Computed values

bare (0001)-oriented cobalt surface, ordered monolayer of the phosphonic acid C8H19O3P (R-PO(OH)2 → RPO3* + H2, R = octyl), coverage 3.81 molecules nm⁻², 1 per surface cell by optB88-vdW on rev-vdW-DF2 geometries (remark: this kind of calculation missed its lab check; such changes were mostly too negative; noisy by about 0.05 eV) => Φ_coated − Φ_uncoated -0.78 eV
bare anatase TiO2(101), ordered monolayer of the thiol C11H22S (R-SH → RS* + H*, R = undec-10-enyl, H* on a surface anion), 3.45 molecules per nm², 2 per cell by rev-vdW-DF2 (remark: this kind of calculation missed its lab check; such changes were mostly too negative; protons moved, so the layer isn't quite the equation's product) => Φ_coated − Φ_uncoated (step in E_vac at zero band bending) -1.35 eV
bare (111)-oriented copper surface, ordered monolayer of the phosphonic acid C11H25O3P (R-PO(OH)2 → RPO3H* + ½ H2, R = undecyl), coverage 3.64 molecules nm⁻², 1 per surface cell by BEEF-vdW on rev-vdW-DF2 geometries (remark: this kind of calculation missed its lab check; such changes were mostly too negative) => Φ_coated − Φ_uncoated -0.86 eV
bare (111)-oriented silver surface, ordered monolayer of the thiol C11H24S (R-SH → RS* + ½ H2, R = undecyl), coverage 4.63 molecules nm⁻², 1 per surface cell by BEEF-vdW on rev-vdW-DF2 geometries (remark: this kind of calculation missed its lab check; without the metal adatoms that real thiolates bind; such changes were mostly too negative) => Φ_coated − Φ_uncoated -0.40 eV
H–Si(100)-2×1 (two H per dimer, one on each Si), ordered monolayer of the alkene C14H12 (Si-H* + R-CH=CH2 → Si-CH2CH2R*, R = biphenyl-4-yl), coverage 3.38 molecules nm⁻², 2 per surface cell by r2SCAN+rVV10 on rev-vdW-DF2 geometries (remark: this kind of calculation missed its lab check; such changes were mostly too negative) => Φ_coated − Φ_uncoated (step in E_vac at zero band bending) -0.56 eV
(0001) face of α-quartz (SiO2) carrying 9.7 geminal silanol groups per square nanometre, ordered monolayer of the aminosilane C16H21NSi (O-H* + R-SiMe2(NMe2) → O-SiMe2R* + HNMe2, R = biphenyl-4-yl), coverage 1.95 molecules nm⁻², 2 per surface cell by optB88-vdW on rev-vdW-DF2 geometries (remark: this kind of calculation missed its lab check; such changes were mostly too negative) => Φ_coated − Φ_uncoated (step in E_vac at zero band bending) -0.79 eV
bare (110)-oriented molybdenum surface, ordered monolayer of the amine C6H7N (R-NH2 → RNH2*, R = phenyl), coverage 4.77 molecules nm⁻², 2 per surface cell by BEEF-vdW on rev-vdW-DF2 geometries (remark: this kind of calculation missed its lab check; such changes were mostly too negative) => Φ_coated − Φ_uncoated -2.11 eV
bare (110)-oriented tungsten surface, ordered monolayer of the alkyne C12H5F17 (R-C≡CH → RCC* + ½ H2, R = 1H,1H,2H,2H-perfluorodecyl), coverage 2.36 molecules nm⁻², 1 per surface cell by r2SCAN+rVV10 on rev-vdW-DF2 geometries (remark: this kind of calculation missed its lab check; such changes were mostly too negative) => Φ_coated − Φ_uncoated -0.16 eV